DFT results

GeSi3C4 (P-43m) / r2SCAN+rVV10 / density 3.99 g/cm³ / energy above competing phases 90 meV/atom / cohesive energy 6.32 eV/atom
triclinic Ag23F48KNi7Y (No. 2) / r2SCAN+U / density 5.93 g/cm³ / energy above competing phases 31 meV/atom
monoclinic Ag2GaInSe2Te2 (No. 5) / r2SCAN+rVV10 / density 5.86 g/cm³ / energy above competing phases 24 meV/atom / cohesive energy 3.20 eV/atom
trigonal LiMg7N16YZn15 (No. 156) / r2SCANh / density 5.58 g/cm³
Ta2Au2C (P-3m1) / DFT-r2SCAN / density 16.50 g/cm³ / energy above competing phases 17 meV/atom / cohesive energy 6.44 eV/atom / states at Fermi level 0.44 per eV per atom
orthorhombic AlSiTa (No. 43) / DFT-r2SCAN / density 8.51 g/cm³ / energy above competing phases 69 meV/atom / cohesive energy 5.78 eV/atom / states at Fermi level 0.29 per eV per atom
Bi8GeV7O32 (P1) / DFT-r2SCAN / density 6.83 g/cm³ / energy above competing phases 32 meV/atom / cohesive energy 5.04 eV/atom
tetragonal Bi2K2W13Zr2 (No. 129) / r2SCAN+rVV10 / density 11.38 g/cm³ / energy above competing phases 113 meV/atom / cohesive energy 6.78 eV/atom / states at Fermi level 0.40 per eV per atom
rhombohedral Bi2In7Se12 (No. 166) / r2SCAN+rVV10 / density 5.95 g/cm³ / energy above competing phases 64 meV/atom / cohesive energy 3.22 eV/atom / states at Fermi level 0.09 per eV per atom
trigonal BiO6SbTi (No. 149) / r2SCAN+rVV10 / density 6.75 g/cm³ / energy above competing phases 34 meV/atom / cohesive energy 5.16 eV/atom
tetragonal copper(I) vanadate (Cu3VO4) (No. 121) / r2SCAN+U / density 5.52 g/cm³ / energy above competing phases 60 meV/atom
tetragonal Ce3N11Si6 (No. 100) / DFT-r2SCAN / density 4.95 g/cm³ / energy above competing phases -27 meV/atom / cohesive energy 6.13 eV/atom